r²SCAN predicts that rhombohedral PbTiO3 (R-3c) (remark: has imaginary modes; without LO-TO splitting) has a highest zone-center phonon of 800 cm-1. In experiments on PbTiO3 (tetragonal, P4mm), the highest zone-centre phonon is 794 cm⁻¹ (single crystal, A1(LO3) mode, Raman).